First-principles data

PBE predicts that InGaAlAs₃(010) surface (space group Imm2) (6.2 Å thick) has an electron affinity of 4.69 eV. PBE predicts that GaBAs₂(11-20) surface (space group P3m1) (9.3 Å thick) has an electron affinity of 4.15 eV. LDA predicts that GaAlO₃(10-11) surface (space group R-3) (4.1 Å thick) has an electron affinity of 4.09 eV. PBEsol gives thortveitite-type Mg₂As₂O₇(110) surface (10.2 Å thick) an electron affinity of 4.39 eV. PBEsol gives the (100) surface plane of matlockite (PbFCl) (space group P4/nmm) (10.2 Å thick) an electron affinity of 2.97 eV. vdW-DF-C09 gives Li₄AlTaO₆(010) surface (space group Amm2) (5.2 Å thick) an electron affinity of 2.10 eV. HSE06@PBE predicts that Ge₅Si(010) surface (space group Imm2) (film thickness: 6.1 Å, termination: H) has an electron affinity of 3.22 eV. PBEsol gives a neutral Se-on-Cd antisite (site 2 of 2) in a sheet of Cd2AsPSe6 (30-atom cell) (remark: doubtful) an electron affinity of 4.87 eV. PBE+D3(BJ) predicts that a sheet of alpha-MgCl2 (space group R-3m) (1 layer) has an electron affinity of 2.13 eV. HSE06@PBE predicts that a 2D form of WSSe (space group R3m) (number of layers: 1) (remark: doubtful) has an electron affinity of 2.91 eV. rev-vdW-DF2 predicts that a 2D form of MnBi₂Se₂Te₂ (space group R3m) (2L) (remark: doubtful) has an electron affinity of 4.15 eV. LDA predicts that GaAlNP(11-20) surface (space group R3m) (8.6 Å thick) has an electron affinity of 4.49 eV. HSE06 predicts that the (110) surface of zinc-blende BP (space group F-43m) (19.2 Å film) has an electron affinity of 4.81 eV. PBE predicts that rock salt BaSe(001) surface (space group Fm-3m) (16.7 Å thick) has an electron affinity of 2.34 eV. In experiments on BaSe (cubic, Fm-3m), the electron affinity is 0.95 eV (298 K). PBE gives SiO₂(100) surface (space group Pna2₁) (5.1 Å thick) an electron affinity of 2.86 eV. Experimentally, SiO2 (amorphous) has an electron affinity of 0.9 eV (300 K, approximate). PBEsol predicts that BiPO₄(001) surface (space group Cmcm) (10.8 Å thick) has an electron affinity of 3.42 eV. LAK gives InGa₂Al₂As₅(010) surface (space group Cm) (8.2 Å thick) an electron affinity of 3.83 eV. HSE03 predicts that ordered Ga₀.₂Al₀.₈P(11-20) surface (space group R3m) (7.7 Å thick) has an electron affinity of 4.20 eV. PBE gives ordered AlAs₀.₅P₀.₅(010) surface (space group Pmc2₁) (13.6 Å thick) an electron affinity of 3.99 eV. PBEsol predicts that GaAl₃As₃Bi(11-20) surface (space group R3m) (6.2 Å thick) has an electron affinity of 4.76 eV. PBEsol gives alpha-V₂O₅(010) surface (space group Pmmn) (17.3 Å thick) an electron affinity of 5.67 eV. When V2O5 (Pmmn) is measured, the electron affinity is 6.46 eV. PBEsol predicts that 3C-AlN(110) surface (6.2 Å thick) has an electron affinity of 3.30 eV. Measurements on AlN (P63mc) find an electron affinity of 1.9 eV. PBEsol predicts that Pb₂SnCd₂S₅(11-20) surface (space group R3m) (4.0 Å thick) has an electron affinity of 3.22 eV. PBE gives the (11-20) surface of InBP2 (space group R3m) (7.4 Å film) an electron affinity of 4.40 eV.